| Crystal | Space group | System | Theory | Remark | Surface energy per unit area [J m⁻²] |
|---|---|---|---|---|---|
| MgCdSSe | P3m1 | (11-20) surface, 6.3 Å film | LDA | doubtful: it includes the strain energy of another functional's geometry | 0.60 |
| cubic MgRuCoSi (magnesium ruthenium cobalt silicide) | #216 | (110) facet, film 6.2 angstroms in thickness | HISS | doubtful: it includes the strain energy of another functional's geometry | 2.13 |
| monoclinic Sc3PTe | #11 | (010) facet, film 3.9 angstroms in thickness | PBEsol | - | 1.18 |
| hexagonal BaPdP (barium palladium phosphide) | #194 | (11-20) facet, film 6.2 angstroms in thickness | HSE06 | doubtful: it includes the strain energy of another functional's geometry | 0.82 |
| tetragonal Sr-Ag compound SrAg4 | #139 | (100) facet, film 4.3 angstroms in thickness | r2SCAN+SOC | - | 0.74 |
| Rh2Pt3 | I4/mmm | (101) surface, 8.1 Å film | HSE03 | doubtful: it includes the strain energy of another functional's geometry | 2.19 |
| rhombohedral LiMgH3 (lithium magnesium hydride) | #148 | (11-20) facet, film 9.9 angstroms in thickness | vdW-DF-cx | doubtful: it includes the strain energy of another functional's geometry | 0.72 |
| hexagonal NaBeP (sodium beryllium phosphide) | #194 | (11-20) facet, film 5.5 angstroms in thickness | SOGGA | - | 1.11 |
| trigonal ordered AlP0.5As0.25Sb0.25 | #156 | (11-20) facet, film 10.0 angstroms in thickness | MACE-MPA-0 (machine-learned potential) | - | 0.54 |
| tetragonal Rh-Ag-Zn compound RhAg2Zn5 | #139 | (100) facet, film 9.8 angstroms in thickness | N12 | doubtful: it includes the strain energy of another functional's geometry | 1.20 |
| orthorhombic TiPdP (titanium palladium phosphide) | #62 | (001) facet, film 10.9 angstroms in thickness | r2SCAN | doubtful: it includes the strain energy of another functional's geometry | 1.69 |
| NiAs-type aluminium phosphide | - | (10-10) facet, film 15.5 angstroms in thickness | r2SCAN+rVV10 | doubtful: it includes the strain energy of another functional's geometry | 1.37 |
| trigonal Pd-Ni compound PdNi2 | #164 | (10-10) facet, film 6.7 angstroms in thickness | PBEsol | - | 2.08 |
| RuFe2Al3 | P4/mmm | (110) surface, 4.1 Å film | PBEsol+SOC | - | 2.18 |
| tetragonal Ti-Co-Al compound Ti5Co3Al2 | #123 | (110) facet, film 6.1 angstroms in thickness | PBEsol | - | 1.95 |
| CrIr2Rh | I4/mmm | (100) surface, 5.7 Å film | PBEsol | - | 3.29 |
| monoclinic Ti5FeN6 (titanium iron nitride) | #12 | (010) facet, film 4.5 angstroms in thickness | PBEsol | not the ground state | 3.14 |
| cubic MoMnAs (molybdenum manganese arsenide) | #216 | (110) facet, film 9.9 angstroms in thickness | r2SCAN | doubtful | 1.91 |
| CrRh3 | Pm-3m | (111) surface, 8.6 Å film | LDA (VWN) | doubtful: it includes the strain energy of another functional's geometry | 2.75 |
| Y2Rh2Au | P4/mbm | (100) surface, 7.1 Å film | PET-OMat-S (machine-learned potential) | - | 1.32 |
| RuCoNiAl | I-4m2 | (100) surface, 5.4 Å film | PBEsol | - | 2.57 |
| hexagonal La-Pd-Cu-Al compound La3Pd2CuAl3 | #189 | (10-10) facet, film 18.8 angstroms in thickness | r2SCAN | - | 1.15 |
| tetragonal Ti-Mo-Ir compound Ti4MoIr3 | #139 | (100) facet, film 10.9 angstroms in thickness | r2SCAN+SOC | doubtful: it includes the strain energy of another functional's geometry | 2.38 |
| tetragonal cesium pertechnetate | - | (001) facet, film 10.4 angstroms in thickness | MACE-MPA-0 (machine-learned potential) | - | 0.20 |